compound & space group & theory & cell volume per atom [A^3/atom] \\
\hline
Si2CGe & P3m1 & GFN1-xTB (tight binding) & 16.5 \\